Calculated properties

Q: What does DFT (r2SCAN) give for a Zn atom (bonded to 4 O; 3.24 Å from the defect) at an O vacancy (charge +2; the missing O was bonded to 2 In, 1 Ga and 1 Zn; nearest metals In at 2.3 Å, Zn at 2.4 Å, In at 2.4 Å, Ga at 2.7 Å and Zn at 3.2 Å) in amorphous InGaZnO4 (cooled at 3 K/ps) (remark: such values missed their lab check; a learned potential made the glass)?
A: The ⁶⁷Zn quadrupolar coupling constant C_Q is 14.7 MHz and the asymmetry parameter η of the electric field gradient tensor is 0.20.